With r2SCAN meta-GGA, we obtain for Ti₂FeGa₃ intermetallic (P6₃/mmc, No. 194) a ΔH_f of -0.4 eV atom⁻¹.